Simulation summary

- SnSb₂Te₄(0001)/K₂O(111): r2SCAN+rVV10 ideal work of separation 0.47 J/m2, d_min (film–substrate) 3.71 Å, interface dipole potential step ΔV 2.65 eV
- Im-3m Cs(100) on C2/m Nb6C5(021): r2SCAN+rVV10 ideal work of separation 1.00 J/m2, d_min (film–substrate) 3.19 Å, V_CPD -1.38 eV
- Au(111) on Mo-ended MoC(0001) (tungsten carbide structure): r2SCAN+rVV10 ideal work of separation 4.06 J/m2, work of adhesion (capped at twice the metal surface energy) 2.45 J/m2, θ_c 0 °, interlayer distance at the interface 2.25 Å
- hexagonal YSi₂(101̄0)/TiO₂(100) (P4₂/mnm): r2SCAN+rVV10 (remark: this method failed a lab check: work of separation) ideal work of separation 0.79 J/m2